Computed values

Calculations on Ag₂Y₂Te₃Se in Cm, #8 with r2SCAN+rVV10 and r2SCAN (remark: signs depend on the cell's orientation) yield a piezoelectric coefficient d11 of 2.5 pC/N, a piezoelectric coefficient d12 of -0.6 pC/N, a piezoelectric coefficient d13 of -1.6 pC/N, a piezoelectric coefficient d15 of -0.8 pC/N, a piezoelectric coefficient d24 of -3.7 pC/N and a piezoelectric coefficient d26 of -4.1 pC/N.
With r²SCAN, we obtain for MgZnO2 in Pna21 a temperature coefficient of the band gap at 300 K of -0.61 meV/K, a ΔE_g(ZPR) of -400 meV, a vibrational correction to the energy gap at 300 K including zero-point motion of -499 meV, a thermal shift of the energy gap on going from 0 to 300 K of -99 meV and an average ion-clamped dielectric constant of 3.40.